Calculated properties

compound & space group & case & functional & remark & result \\
\hline
Nb2CrFe3 & R-3m & Cu substituting for Cr, 1 in 4 & PBEsol & - & electronic DOS in a window of about ±0.4 eV centered on the Fermi energy 1.261 states/eV per atom; spin polarization near E_F -8.65 %; net spin magnetisation per cell 8.37 μB; highest spin moment of any atom 0.966 μB \\
Fe6MgGe4 & R-3m, No. 166 & - & r²SCAN & - & total magnetic moment per atom 1.39 μB per atom \\
La4GeAs2 & I-42d, No. 122 & - & r2SCAN+rVV10 & - & electronic DOS in a window of about ±0.4 eV centered on the Fermi energy 0.789 states/eV per atom \\
Bi2ScCa & R-3m, No. 166 & - & WC & doubtful: it includes the strain energy of another functional's geometry & formation enthalpy -0.73 eV per atom \\